First-principles data

Within LDA, HgCd2 (I4/mmm) is found to have a theoretical band gap of 0.00 eV.
A film with its surfaces parallel to the (100) planes of ScNiSn (thickness ≈ 10 Å) was studied in PBEsol, where its work function equals 4.32 eV.